compound & space group & case & functional & remark & work function [eV] \\
\hline
LaPdIn$_{2}$ & Cmcm, no. 63 & (001)-oriented surface, 7.5 Å slab & r2SCAN+D3(BJ)+SOC & - & 3.85 \\
KTl & - & slab model of the (11$\bar{2}$0) surface, roughly 11 Å in thickness, outermost Tl sites occupied by Hg & r²SCAN & doubtful: the cells may differ in a second way, such as a distortion that only some of them made, so their differences needn't come from the stated change & 2.63 \\
CaPdBi & - & slab model of the (100) surface, slab thickness of about 11 Å, indexed in the ordered cell, Bi atoms nearest the surface replaced with In & DFT-LDA & - & 3.69 \\
WMo$_{2}$Ge$_{4}$Si$_{2}$ & Fmm2, no. 42 & (110)-oriented surface, 8.0 Å slab & N12 & - & 4.38 \\